According to LAK on r²SCAN geometries, an O atom (bonded to 2 In and 1 Ga at 1.83 to 2.09 Å) in amorphous In-Ga-Zn-O (In:Ga:Zn = 2:1:2) (no defects, quench #3) (remark: such values missed their lab check; a learned potential made the glass) has a ¹⁷O NMR quadrupolar coupling parameter C_Q of 5.02 MHz.
At the ωB97M-V/SMD//B3LYP-D4 level, the aqueous cleavage of the Si-Sb bond of SiH2(OH)-SbH2 (a cluster model of antimony-doped silicon) by OH⁻ (3 further explicit waters, etchant at 1 mol/L, associative path) (remark: this method missed its lab check; in ωB97M-V/SMD it lies below a neighboring minimum, so is no barrier from that side) shows a Gibbs free energy change ΔG on going from the separated reactants to the second TS (Si–Sb scission) at 25 °C of -4.8 kJ/mol.